r2SCAN with spin–orbit coupling run on triclinic bismuth tungsten oxide Bi₁₄WO₂₄ in P1 finished: valence-band spin splitting = 51 meV, spin-orbit-induced spin splitting in the conduction band = 18 meV, conduction-band spin-splitting coefficient α = 0.20 eV Å
r2SCAN with spin–orbit coupling run on YInTe2 in C2/m finished: valence-band spin splitting = 0.00 meV, VB spin-splitting coefficient α = 0.00 eV Å, spin-orbit-induced spin splitting in the conduction band = 0.00 meV, conduction-band spin-splitting coefficient α = 0.00 eV Å
r2SCAN with spin–orbit coupling run on monoclinic C₁₆H₁₀N₄ in C2 finished: valence-band spin splitting = 0.00 meV, spin-orbit-induced spin splitting in the conduction band = 0.00 meV
r2SCAN with spin–orbit coupling run on orthorhombic NbYON₂ in Pmc2₁ finished: valence-band spin splitting = 0.00 meV, spin-orbit-induced spin splitting in the conduction band = 40 meV
r2SCAN with spin–orbit coupling run on monoclinic indium hafnium fluoride In₂HfF₆ in C2/m finished: valence-band spin splitting = 0.00 meV, VB spin-splitting coefficient α = 0.00 eV Å, spin-orbit-induced spin splitting in the conduction band = 0.00 meV, conduction-band spin-splitting coefficient α = 0.00 eV Å
r2SCAN with spin–orbit coupling run on triclinic C₁₀H₁₄N₂O₃ in P1̄ finished: valence-band spin splitting = 0.00 meV, VB spin-splitting coefficient α = 0.00 eV Å, spin-orbit-induced spin splitting in the conduction band = 0.00 meV, conduction-band spin-splitting coefficient α = 0.00 eV Å
r2SCAN with spin–orbit coupling run on orthorhombic CaB₅O₇F₃ in Cmc2₁ finished: valence-band spin splitting = 0.00 meV, spin-orbit-induced spin splitting in the conduction band = 0.00 meV
r2SCAN with spin–orbit coupling run on orthorhombic barium silver selenide BaAg₄Se₃ in Cmcm finished: valence-band spin splitting = 0.00 meV, VB spin-splitting coefficient α = 0.00 eV Å, spin-orbit-induced spin splitting in the conduction band = 0.00 meV, conduction-band spin-splitting coefficient α = 0.00 eV Å
r2SCAN with spin–orbit coupling run on SrAl2(SeO3)4 in P-1 finished: valence-band spin splitting = 0.00 meV, VB spin-splitting coefficient α = 0.00 eV Å, spin-orbit-induced spin splitting in the conduction band = 0.00 meV, conduction-band spin-splitting coefficient α = 0.00 eV Å
r2SCAN with spin–orbit coupling run on monoclinic C₄H₇N₃O₂ in P2₁/c finished: valence-band spin splitting = 0.00 meV, VB spin-splitting coefficient α = 0.00 eV Å, spin-orbit-induced spin splitting in the conduction band = 0.00 meV, conduction-band spin-splitting coefficient α = 0.00 eV Å
r2SCAN with spin–orbit coupling run on orthorhombic Cs₄Cl₃F in Cmmm finished: valence-band spin splitting = 0.00 meV, VB spin-splitting coefficient α = 0.00 eV Å, spin-orbit-induced spin splitting in the conduction band = 0.00 meV, conduction-band spin-splitting coefficient α = 0.00 eV Å
r2SCAN with spin–orbit coupling run on hexagonal potassium lutetium sulfide KLuS₂ in P6₃/mmc finished: valence-band spin splitting = 0.00 meV, VB spin-splitting coefficient α = 0.00 eV Å, spin-orbit-induced spin splitting in the conduction band = 0.00 meV, conduction-band spin-splitting coefficient α = 0.00 eV Å
r2SCAN with spin–orbit coupling run on orthorhombic rubidium strontium chloride RbSrCl₃ in Pnma finished: valence-band spin splitting = 0.00 meV, VB spin-splitting coefficient α = 0.00 eV Å, spin-orbit-induced spin splitting in the conduction band = 0.00 meV, conduction-band spin-splitting coefficient α = 0.00 eV Å
r2SCAN with spin–orbit coupling run on monoclinic Ag₂NCl₃ in C2/m finished: valence-band spin splitting = 0.00 meV, VB spin-splitting coefficient α = 0.00 eV Å, spin-orbit-induced spin splitting in the conduction band = 0.00 meV, conduction-band spin-splitting coefficient α = 0.00 eV Å
r2SCAN with spin–orbit coupling run on orthorhombic calcium gallium aluminum sulfide CaGaAlS₄ in Cmcm finished: valence-band spin splitting = 0.00 meV, VB spin-splitting coefficient α = 0.00 eV Å, spin-orbit-induced spin splitting in the conduction band = 0.00 meV, conduction-band spin-splitting coefficient α = 0.00 eV Å
r2SCAN with spin–orbit coupling run on tetragonal Zr₂Ni₂AlBi intermetallic in I4̄2d finished: valence-band spin splitting = 12 meV, spin-orbit-induced spin splitting in the conduction band = 12 meV, conduction-band spin-splitting coefficient α = 0.27 eV Å
r2SCAN with spin–orbit coupling run on monoclinic K₃H₅P₄O₁₄ in C2/c finished: valence-band spin splitting = 0.00 meV, VB spin-splitting coefficient α = 0.00 eV Å, spin-orbit-induced spin splitting in the conduction band = 0.00 meV, conduction-band spin-splitting coefficient α = 0.00 eV Å
r2SCAN with spin–orbit coupling run on Ba4Mg(CN2)4F2 in P21/c finished: valence-band spin splitting = 0.00 meV, VB spin-splitting coefficient α = 0.00 eV Å, spin-orbit-induced spin splitting in the conduction band = 0.00 meV, conduction-band spin-splitting coefficient α = 0.00 eV Å
r2SCAN with spin–orbit coupling run on Ca2AlTaO6 in P21/c finished: valence-band spin splitting = 0.00 meV, VB spin-splitting coefficient α = 0.00 eV Å, spin-orbit-induced spin splitting in the conduction band = 0.00 meV, conduction-band spin-splitting coefficient α = 0.00 eV Å
r2SCAN with spin–orbit coupling run on orthorhombic calcium titanium oxide Ca₃Ti₂O₇ in Cmcm finished: valence-band spin splitting = 0.00 meV, VB spin-splitting coefficient α = 0.00 eV Å, spin-orbit-induced spin splitting in the conduction band = 0.00 meV, conduction-band spin-splitting coefficient α = 0.00 eV Å
r2SCAN with spin–orbit coupling run on Sr3Si8P14 in P21/c finished: valence-band spin splitting = 0.00 meV, VB spin-splitting coefficient α = 0.00 eV Å, spin-orbit-induced spin splitting in the conduction band = 0.00 meV, conduction-band spin-splitting coefficient α = 0.00 eV Å
r2SCAN with spin–orbit coupling run on coccinite (HgI₂) finished: valence-band spin splitting = 0.00 meV, VB spin-splitting coefficient α = 0.00 eV Å, spin-orbit-induced spin splitting in the conduction band = 0.00 meV, conduction-band spin-splitting coefficient α = 0.00 eV Å
r2SCAN with spin–orbit coupling run on monoclinic thallium magnesium protactinium selenide Tl₃Mg₂PaSe₆ in C2/m finished: valence-band spin splitting = 0.00 meV, VB spin-splitting coefficient α = 0.00 eV Å, spin-orbit-induced spin splitting in the conduction band = 0.00 meV, conduction-band spin-splitting coefficient α = 0.00 eV Å
r2SCAN with spin–orbit coupling run on CuMgAuO4 in Imma finished: valence-band spin splitting = 0.00 meV, VB spin-splitting coefficient α = 0.00 eV Å, spin-orbit-induced spin splitting in the conduction band = 0.00 meV, conduction-band spin-splitting coefficient α = 0.00 eV Å
r2SCAN with spin–orbit coupling run on triclinic Rb₂SiTe₂S in P1̄ finished: valence-band spin splitting = 0.00 meV, VB spin-splitting coefficient α = 0.00 eV Å, spin-orbit-induced spin splitting in the conduction band = 0.00 meV, conduction-band spin-splitting coefficient α = 0.00 eV Å
r2SCAN with spin–orbit coupling run on orthorhombic strontium gallium telluride SrGa₄Te₇ in Pmn2₁ finished: valence-band spin splitting = 0.00 meV, VB spin-splitting coefficient α = 0.09 eV Å, spin-orbit-induced spin splitting in the conduction band = 28 meV
r2SCAN with spin–orbit coupling run on trigonal potassium lithium palladium fluoride K₃Li₂PdF₉ in P3̄m1 finished: valence-band spin splitting = 0.00 meV, VB spin-splitting coefficient α = 0.00 eV Å, spin-orbit-induced spin splitting in the conduction band = 0.00 meV, conduction-band spin-splitting coefficient α = 0.00 eV Å
r2SCAN with spin–orbit coupling run on triclinic C₁₃H₄F₅N in P1̄ finished: valence-band spin splitting = 0.00 meV, VB spin-splitting coefficient α = 0.00 eV Å, spin-orbit-induced spin splitting in the conduction band = 0.00 meV, conduction-band spin-splitting coefficient α = 0.00 eV Å
r2SCAN with spin–orbit coupling run on cubic Na₆O₅PBr in F4̄3m finished: valence-band spin splitting = 8 meV, spin-orbit-induced spin splitting in the conduction band = 0.00 meV
r2SCAN with spin–orbit coupling run on Ge3As2P in C2/m finished: valence-band spin splitting = 0.00 meV, VB spin-splitting coefficient α = 0.00 eV Å, spin-orbit-induced spin splitting in the conduction band = 0.00 meV, conduction-band spin-splitting coefficient α = 0.00 eV Å
r2SCAN with spin–orbit coupling run on monoclinic TiAs₂O₇ in P2₁/c finished: valence-band spin splitting = 0.00 meV, VB spin-splitting coefficient α = 0.00 eV Å, spin-orbit-induced spin splitting in the conduction band = 0.00 meV, conduction-band spin-splitting coefficient α = 0.00 eV Å
r2SCAN with spin–orbit coupling run on C16H17ClO2Sn in Cc finished: valence-band spin splitting = 0.00 meV, spin-orbit-induced spin splitting in the conduction band = 6 meV